First-principles data

According to r2SCAN, cubic boron monoarsenide (-0.75% uniaxial strain along [110]) has an energy relative to the unstrained cell of 0.810 meV/atom and a uniaxial stress, positive in tension of -2.461 GPa. At the PET-OMAD-S (machine-learned potential) level, hexagonal rhenium diboride (+0.5% uniaxial strain along [0001]) shows an energy relative to the unstrained cell of 0.603 meV/atom and a uniaxial stress, positive in tension of 4.176 GPa. According to Tersoff (force field), GaAs (gallium monoarsenide) (+3% uniaxial strain along [001], other dimensions held) has an energy relative to the unstrained cell of 7.660 meV/atom and a uniaxial stress, positive in tension of 3.567 GPa. At the GFN1-xTB (tight binding) level, Ge$_2$Si [I4$_1$/amd, No. 141] (+2% biaxial strain in the (001) plane) shows an energy relative to the unstrained cell of 6.173 meV/atom and a mean in-plane stress, positive in tension of 2.046 GPa.